First-principles data

amorphous InGaZnO4 (a-InGaZnO4), O atom (neighbours Ga at 1.88 Å (which has 4 O), Zn at 1.99 Å (4 O), Zn at 2.00 Å (4 O), Zn at 2.05 Å (4 O); 2.63 Å from the defect) at interstitial H (charge 0; as H on metal; nearest metals Zn at 1.7 Å, In at 2.2 Å, Ga at 2.7 Å, Ga at 3.1 Å and Ga at 3.2 Å) / r2SCAN (remark: a learned potential made the glass; the structure isn't a minimum in HSE06; this form is never the stable one in HSE06) / s-orbital spin population in the atom's PAW sphere 0.002 electrons / p-projected spin density integrated over the atomic PAW sphere 0.063 electrons
amorphous Ga-Zn-O with Ga:Zn = 5:1, Zn atom (neighbours O at 1.90, 1.96, 1.98 and 2.06 Å; nearest metal Zn at 3.00 Å; 2.45 Å from the defect) at an O vacancy holding two H (charge +1; as unbonded H and H on metal; the missing O was bonded to 3 Ga; nearest metals Ga at 1.7 Å, Ga at 2.1 Å, Ga at 2.5 Å, Ga at 3.0 Å and Ga at 3.4 Å) / HSE06 on r²SCAN geometries (remark: a learned potential made the glass; this form is never the stable one in HSE06) / s-orbital spin population in the atom's PAW sphere -0.003 electrons / p-projected spin density integrated over the atomic PAW sphere -0.002 electrons / nd↑ − nd↓ in the atom's PAW sphere 0.004 electrons
non-crystalline In–Ga–Zn oxide with [In]:[Ga]:[Zn] = 1:3:2, Ga atom (neighbours O at 1.85, 1.86, 1.88 and 1.90 Å; nearest metal Zn at 2.83 Å; 4.6 Å from the defect) at an O vacancy (charge +1; the missing O was bonded to 1 In and 2 Ga; nearest metals In at 2.1 Å, Ga at 2.1 Å, Ga at 2.8 Å, Ga at 3.2 Å and Ga at 3.3 Å) / LAK on r²SCAN geometries (remark: a learned potential made the glass; it may ionize in a larger cell; this form is never the stable one in HSE06) / s-orbital spin population in the atom's PAW sphere 0.008 electrons / p-projected spin density integrated over the atomic PAW sphere 0.006 electrons / nd↑ − nd↓ in the atom's PAW sphere 0.002 electrons
amorphous In-Ga-O with In:Ga = 1:2, In atom (neighbours O at 2.10, 2.11, 2.21, 2.23, 2.36 and 2.46 Å; nearest metal Ga at 3.15 Å; 4.54 Å from the defect) at an O vacancy (charge +1; the missing O was bonded to 1 In and 2 Ga; nearest metals Ga at 1.7 Å, In at 2.1 Å, Ga at 2.5 Å, In at 3.1 Å and Ga at 3.6 Å) / r2SCAN (remark: a learned potential made the glass; this form is never the stable one in HSE06) / s-orbital spin population in the atom's PAW sphere 0.001 electrons / p-projected spin density integrated over the atomic PAW sphere 0.000 electrons / nd↑ − nd↓ in the atom's PAW sphere 0.000 electrons
amorphous Ga2O3, Ga atom (neighbours O at 1.85, 1.86, 1.87 and 1.96 Å; nearest metal Ga at 3.03 Å; 2.27 Å from the defect) at an O vacancy (charge +1; the missing O was bonded to 3 Ga; nearest metals Ga at 1.7 Å, Ga at 2.3 Å, Ga at 3.1 Å, Ga at 3.3 Å and Ga at 3.6 Å) / r2SCAN (remark: a learned potential made the glass; this form is never the stable one in HSE06) / s-orbital spin population in the atom's PAW sphere -0.001 electrons / p-projected spin density integrated over the atomic PAW sphere 0.002 electrons / nd↑ − nd↓ in the atom's PAW sphere 0.006 electrons
non-crystalline In–Ga–Zn oxide with [In]:[Ga]:[Zn] = 2:1:2, O atom (neighbours Zn at 1.96 Å (which has 3 O), In at 2.16 Å (6 O), In at 2.16 Å (5 O), In at 2.31 Å (6 O); 3.15 Å from the defect) at an O vacancy (charge +1; the missing O was bonded to 1 In and 3 Zn; nearest metals Zn at 1.5 Å, Zn at 2.1 Å, In at 2.5 Å, Zn at 3.5 Å and Ga at 3.6 Å) / HSE06 on r²SCAN geometries (remark: a learned potential made the glass; it may ionize in a larger cell; this form is never the stable one in HSE06) / s-orbital spin population in the atom's PAW sphere 0.004 electrons / p-projected spin density integrated over the atomic PAW sphere 0.026 electrons
non-crystalline In–Ga–Zn oxide with [In]:[Ga]:[Zn] = 4:2:3, In atom (neighbours O at 2.07, 2.08, 2.11 and 2.21 Å; nearest metal In at 2.99 Å; 2.19 Å from the defect) at an O vacancy holding one H (charge 0; as H on metal; the missing O was bonded to 2 In and 1 Zn; nearest metals In at 1.8 Å, Zn at 2.0 Å, In at 2.2 Å, In at 3.5 Å and Ga at 3.5 Å) / HSE06 on r²SCAN geometries (remark: a learned potential made the glass; it may ionize in a larger cell; this form is never the stable one in HSE06) / s-orbital spin population in the atom's PAW sphere 0.048 electrons / p-projected spin density integrated over the atomic PAW sphere 0.035 electrons / nd↑ − nd↓ in the atom's PAW sphere 0.008 electrons
amorphous Ga-Zn-O with Ga:Zn = 1:2, Zn atom (neighbours O at 1.97, 2.00, 2.01 and 2.05 Å; H at 1.78 Å; nearest metal Zn at 2.62 Å; 1.78 Å from the defect) at interstitial H (charge 0; as H on metal; nearest metals Zn at 1.8 Å, Zn at 1.8 Å, Zn at 2.0 Å, Zn at 2.6 Å and Ga at 2.8 Å) / r2SCAN (remark: a learned potential made the glass; the structure isn't a minimum in HSE06; this form is never the stable one in HSE06) / s-orbital spin population in the atom's PAW sphere -0.010 electrons / p-projected spin density integrated over the atomic PAW sphere 0.000 electrons / nd↑ − nd↓ in the atom's PAW sphere 0.070 electrons
amorphous In-Ga-O with In:Ga = 2:1, O atom (neighbours Ga at 1.93 Å (which has 5 O), In at 2.27 Å (5 O), In at 2.28 Å (7 O), In at 2.34 Å (6 O); H at 1.87 Å; 1.87 Å from the defect) at interstitial H (charge 0; as H on metal; nearest metals In at 2.1 Å, Ga at 2.7 Å, In at 2.8 Å, In at 3.2 Å and Ga at 3.2 Å) / r2SCAN (remark: a learned potential made the glass; the structure isn't a minimum in HSE06; this form is never the stable one in HSE06) / s-orbital spin population in the atom's PAW sphere 0.012 electrons / p-projected spin density integrated over the atomic PAW sphere 0.210 electrons
amorphous In-Zn oxide (In:Zn = 1:2), In atom (neighbours O at 2.10, 2.11, 2.17, 2.19 and 2.20 Å; nearest metal Zn at 2.90 Å; 5.07 Å from the defect) at an O vacancy (charge +1; the missing O was bonded to 1 In and 3 Zn; nearest metals Zn at 1.9 Å, Zn at 2.5 Å, In at 2.5 Å, Zn at 2.7 Å and Zn at 3.0 Å) / r2SCAN (remark: a learned potential made the glass; this form is never the stable one in HSE06) / s-orbital spin population in the atom's PAW sphere 0.001 electrons / p-projected spin density integrated over the atomic PAW sphere 0.001 electrons / nd↑ − nd↓ in the atom's PAW sphere 0.001 electrons
non-crystalline In–Ga–Zn oxide with [In]:[Ga]:[Zn] = 1:1:2, O atom (neighbours Ga at 1.85 Å (which has 4 O), Zn at 1.89 Å (4 O), In at 2.10 Å (4 O); 3.13 Å from the defect) at an O vacancy (charge +1; the missing O was bonded to 1 In, 1 Ga and 1 Zn; nearest metals Ga at 1.6 Å, In at 2.0 Å, Zn at 2.4 Å, Zn at 3.2 Å and Zn at 3.3 Å) / LAK on r²SCAN geometries (remark: a learned potential made the glass; this form is never the stable one in HSE06) / s-orbital spin population in the atom's PAW sphere 0.005 electrons / p-projected spin density integrated over the atomic PAW sphere 0.049 electrons
non-crystalline In–Ga–Zn oxide with [In]:[Ga]:[Zn] = 1:2:1, H atom (neighbours Zn at 1.70 Å (which has 4 O); nearest O at 2.33 and 2.47 Å) with the most spin in its sphere at interstitial H (charge 0; as H on metal; nearest metals Zn at 1.7 Å, Ga at 2.5 Å, Ga at 2.8 Å, Ga at 2.9 Å and In at 2.9 Å) / HSE06 on r²SCAN geometries (remark: a learned potential made the glass; this form is never the stable one in HSE06) / s-orbital spin population in the atom's PAW sphere 0.285 electrons
amorphous Ga-Zn-O with Ga:Zn = 2:1, O atom (neighbours Ga at 1.79 Å (which has 3 O), Zn at 1.91 Å (4 O), Zn at 2.07 Å (4 O); 1.72 Å from the defect) at an O vacancy holding one H (charge 0; as H on metal; the missing O was bonded to 2 Ga and 1 Zn; nearest metals Zn at 1.6 Å, Ga at 1.9 Å, Ga at 2.2 Å, Zn at 3.3 Å and Zn at 3.6 Å) / LAK on r²SCAN geometries (remark: a learned potential made the glass; this form is never the stable one in HSE06) / s-orbital spin population in the atom's PAW sphere 0.004 electrons / p-projected spin density integrated over the atomic PAW sphere 0.103 electrons
amorphous In-Ga-Zn oxide (In:Ga:Zn = 1:4:1), Ga atom (neighbours O at 1.81, 1.81 and 1.86 Å; nearest metal In at 2.83 Å; 3.08 Å from the defect) at an O vacancy holding one H (charge 0; as H on metal; the missing O was bonded to 3 Ga; nearest metals Ga at 1.8 Å, Ga at 2.0 Å, Ga at 2.3 Å, In at 2.9 Å and Zn at 3.1 Å) / HSE06 on r²SCAN geometries (remark: a learned potential made the glass; the structure isn't a minimum in HSE06; this form is never the stable one in HSE06) / s-orbital spin population in the atom's PAW sphere 0.014 electrons / p-projected spin density integrated over the atomic PAW sphere 0.041 electrons / nd↑ − nd↓ in the atom's PAW sphere 0.016 electrons
non-crystalline In–Ga–Zn oxide with [In]:[Ga]:[Zn] = 1:3:6, Zn atom (neighbours O at 1.90, 1.92, 1.99 and 2.08 Å; nearest metal Ga at 2.72 Å; 4.28 Å from the defect) at an O vacancy (charge +1; the missing O was bonded to 2 Ga and 2 Zn; nearest metals Ga at 1.8 Å, Zn at 1.9 Å, Ga at 2.4 Å, Zn at 2.4 Å and Ga at 3.5 Å) / r2SCAN (remark: a learned potential made the glass; this form is never the stable one in HSE06) / s-orbital spin population in the atom's PAW sphere 0.002 electrons / p-projected spin density integrated over the atomic PAW sphere 0.002 electrons / nd↑ − nd↓ in the atom's PAW sphere 0.002 electrons
amorphous In-Zn-O with In:Zn = 1:3, H atom (neighbours Zn at 1.67 Å (which has 2 O), Zn at 1.77 Å (4 O); nearest O at 2.30 and 2.66 Å) at an O vacancy holding two H (charge +1; as two H on metals; the missing O was bonded to 4 Zn; nearest metals Zn at 1.7 Å, Zn at 2.0 Å, Zn at 2.5 Å, Zn at 3.2 Å and Zn at 3.5 Å) / r2SCAN (remark: a learned potential made the glass; the structure isn't a minimum in HSE06; this form is never the stable one in HSE06) / s-orbital spin population in the atom's PAW sphere 0.096 electrons
amorphous In-Ga-O with In:Ga = 1:5, Ga atom (neighbours O at 1.78, 1.81 and 1.84 Å; nearest metal Ga at 2.82 Å; 1.47 Å from the defect) at an O vacancy (charge +1; the missing O was bonded to 1 In and 2 Ga; nearest metals Ga at 1.5 Å, Ga at 2.0 Å, In at 2.5 Å, Ga at 3.3 Å and Ga at 3.6 Å) / HSE06 on r²SCAN geometries (remark: a learned potential made the glass; this form is never the stable one in HSE06) / s-orbital spin population in the atom's PAW sphere 0.031 electrons / p-projected spin density integrated over the atomic PAW sphere 0.070 electrons / nd↑ − nd↓ in the atom's PAW sphere 0.018 electrons
non-crystalline In–Ga–Zn oxide with [In]:[Ga]:[Zn] = 4:1:1, In atom (neighbours O at 2.16, 2.18, 2.25, 2.26 and 2.29 Å; nearest metal Ga at 3.03 Å; 1.85 Å from the defect) with the most spin in its sphere at an O vacancy (charge +1; the missing O was bonded to 2 In and 1 Ga; nearest metals In at 1.9 Å, In at 2.0 Å, Ga at 2.8 Å, In at 3.2 Å and In at 4.0 Å) / HSE06 on r²SCAN geometries (remark: a learned potential made the glass; it may ionize in a larger cell; this form is never the stable one in HSE06) / s-orbital spin population in the atom's PAW sphere 0.089 electrons / p-projected spin density integrated over the atomic PAW sphere 0.045 electrons / nd↑ − nd↓ in the atom's PAW sphere 0.010 electrons
amorphous In-Zn oxide (In:Zn = 2:1), In atom (neighbours O at 2.09, 2.10, 2.12, 2.16 and 2.24 Å; nearest metal In at 3.06 Å; 2.15 Å from the defect) at an O vacancy (charge +1; the missing O was bonded to 3 In and 1 Zn; nearest metals In at 1.8 Å, In at 2.2 Å, Zn at 2.2 Å, In at 2.8 Å and In at 3.6 Å) / HSE06 on r²SCAN geometries (remark: a learned potential made the glass; it may ionize in a larger cell; this form is never the stable one in HSE06) / s-orbital spin population in the atom's PAW sphere 0.014 electrons / p-projected spin density integrated over the atomic PAW sphere 0.015 electrons / nd↑ − nd↓ in the atom's PAW sphere 0.008 electrons
non-crystalline In–Ga–Zn oxide with [In]:[Ga]:[Zn] = 3:2:1, In atom (neighbours O at 2.11, 2.14, 2.19, 2.20, 2.21 and 2.38 Å; nearest metal Zn at 2.97 Å; 5.03 Å from the defect) at an O vacancy (charge +1; the missing O was bonded to 2 In and 2 Ga; nearest metals In at 2.1 Å, Ga at 2.3 Å, In at 2.3 Å, Ga at 2.4 Å and In at 3.0 Å) / LAK on r²SCAN geometries (remark: a learned potential made the glass; it may ionize in a larger cell; this form is never the stable one in HSE06) / s-orbital spin population in the atom's PAW sphere 0.006 electrons / p-projected spin density integrated over the atomic PAW sphere 0.000 electrons / nd↑ − nd↓ in the atom's PAW sphere 0.000 electrons
amorphous In-Zn oxide (In:Zn = 5:1), O atom (neighbours Zn at 2.03 Å (which has 4 O), In at 2.10 Å (5 O), In at 2.13 Å (6 O), Zn at 2.19 Å (5 O); H at 2.18 Å; 2.18 Å from the defect) at interstitial H (charge 0; as H on metal; nearest metals Zn at 1.9 Å, Zn at 2.8 Å, Zn at 3.0 Å, In at 3.0 Å and In at 3.1 Å) / LAK on r²SCAN geometries (remark: a learned potential made the glass; this form is never the stable one in HSE06) / s-orbital spin population in the atom's PAW sphere 0.010 electrons / p-projected spin density integrated over the atomic PAW sphere 0.130 electrons
amorphous In-Ga-Zn oxide (In:Ga:Zn = 5:1:6), In atom (neighbours O at 2.18, 2.19, 2.21, 2.24 and 2.26 Å; nearest metal Zn at 3.16 Å; 4.48 Å from the defect) at interstitial H (charge 0; as H on metal; nearest metals Zn at 1.8 Å, Zn at 1.8 Å, Zn at 1.8 Å, In at 2.9 Å and Zn at 3.3 Å) / LAK on r²SCAN geometries (remark: a learned potential made the glass; the structure isn't a minimum in HSE06; this form is never the stable one in HSE06) / s-orbital spin population in the atom's PAW sphere -0.002 electrons / p-projected spin density integrated over the atomic PAW sphere 0.000 electrons / nd↑ − nd↓ in the atom's PAW sphere 0.001 electrons